Calculated properties

With r²SCAN, we obtain for the (1 0 0) surface plane of Er3NTl in Pm-3m, No. 221 a surface energy per unit area of 1.2 J/m^2. With r²SCAN, we obtain for the (2 2 1) surface plane of Nb2Si2W in P4/mbm, No. 127 a surface energy per unit area of 2.2 J/m^2. With r²SCAN, we obtain for the (1 1 0) surface plane of L12 scandium trialuminide a surface energy per unit area of 1.6 J/m^2. With r2SCAN+rVV10, we obtain for the (210) surface of Pd2Te in Pnma a surface energy per unit area of 0.7 J/m^2. Calculations on the (1 0 1) surface plane of Sc2SiTe in I41/amd, No. 141 with r²SCAN yield a surface energy per unit area of 0.7 J/m^2. Calculations on the (2 3 2) surface plane of In5Sb3SnTe in P1, No. 1 with r2SCAN+rVV10 yield a surface energy per unit area of 0.5 J/m^2. Calculations on the (310) surface of Hf2TiO6 in C2/c with r²SCAN yield a surface energy per unit area of 1.2 J/m^2. Calculations on the (01-12) surface plane of BiIn2Te3 in P-3m1, No. 164 with r2SCAN+rVV10 yield a surface energy per unit area of 0.4 J/m^2. Calculations on the (0001) surface of InTaS2 in P-6m2 with r²SCAN yield a surface energy per unit area of 0.3 J/m^2. Calculations on the (0 1 1) surface plane of sodium orthoplumbate in P-1, No. 2 with r²SCAN yield a surface energy per unit area of 0.6 J/m^2. Calculations on the (1 0 0) surface plane of CdCeO8V2 in I-4m2, No. 119 with r2SCAN+U yield a surface energy per unit area of 0.5 J/m^2. Calculations on the (010) surface of LaRu2Al10 in Cmcm with r²SCAN yield a surface energy per unit area of 1.5 J/m^2. Calculations on the (1 1 0) surface plane of SnTl3Zr12 in Pmmm, No. 47 with r²SCAN yield a surface energy per unit area of 1.7 J/m^2. Calculations on the (0 0 1) surface plane of lanthanum orthoantimonate in P21/c, No. 14 with r²SCAN yield a surface energy per unit area of 1.2 J/m^2. Calculations on the (021) surface of CaThNb2O8 in C2 with r²SCAN yield a surface energy per unit area of 1.1 J/m^2. Calculations on the (1 1 0) surface plane of ordered Sc0.5Ga0.5N in Pmc21, No. 26 with r²SCAN yield a surface energy per unit area of 1.5 J/m^2. With r²SCAN, we obtain for the (10-12) surface plane of Ba3GaN3 in P63/m, No. 176 a surface energy per unit area of 0.5 J/m^2. Calculations on the (0001) surface of Lu2O2S in P-3m1 with r²SCAN yield a surface energy per unit area of 1.1 J/m^2. Calculations on the (001) surface of Hf8N5 in P-4m2 with r²SCAN yield a surface energy per unit area of 1.7 J/m^2. Calculations on the (1 1 0) surface plane of thallium gallium ditelluride in I4/mcm, No. 140 with r2SCAN+rVV10 yield a surface energy per unit area of 0.3 J/m^2. With r²SCAN, we obtain for the (201) surface of Ti8N5 in P-4m2 a surface energy per unit area of 2.2 J/m^2. With r²SCAN, we obtain for the (13-3) surface of monoclinic Cu2SiS3 in Cc (remark: may be polar) a surface energy per unit area of 0.5 J/m^2. Calculations on the (1 1 0) surface plane of CaGe6N8 in Imm2, No. 44 with r²SCAN yield a surface energy per unit area of 1.4 J/m^2. With r²SCAN, we obtain for the (0 1 1) surface plane of Bi2MgSn2 in Cmc21, No. 36 a surface energy per unit area of 0.3 J/m^2. Calculations on the (130) surface of Ca2GaN in Cmcm with r²SCAN yield a surface energy per unit area of 0.7 J/m^2. Calculations on the (011) surface of HgIn6Te4 in P-1 with r2SCAN+rVV10 yield a surface energy per unit area of 0.4 J/m^2. With r²SCAN, we obtain for the (1 1 4) surface plane of B2La3N3Ni2 in I4/mmm, No. 139 (non-spin-polarized) a surface energy per unit area of 1.2 J/m^2. With r2SCAN+rVV10, we obtain for the (1 3 -3) surface plane of gallium sesquitelluride in Cc, No. 9 a surface energy per unit area of 0.5 J/m^2. Calculations on the (110) surface of Ca2V2O7 in P-1 with r2SCAN+rVV10 yield a surface energy per unit area of 0.7 J/m^2. With r²SCAN, we obtain for the (100) surface of Ba2YCu2CoO7 in Ima2 a surface energy per unit area of 1.1 J/m^2. With r²SCAN, we obtain for the (1 0 0) surface plane of Ca2In2O5 in Pnma, No. 62 a surface energy per unit area of 1.4 J/m^2. With PBEsol, we obtain for the (0 0 1) surface plane of AsNiTa2 in P21/m, No. 11 (non-spin-polarized) a surface energy per unit area of 2.3 J/m^2.